Simulation summary

Compound & Symmetry & Case & Functional & Remark & Strain energy [meV/atom] & ⟨σ_∥⟩ (tension positive) [GPa] \\
\hline
ordered Sn0.5Si0.5O2 & P21 & (010) biaxial strain, ε = -0.5% & rigid-ion Morse (force field) & doubtful: it relaxed to a cell whose proportions differ from the given one's by over 8% & 0.108 & -0.254 \\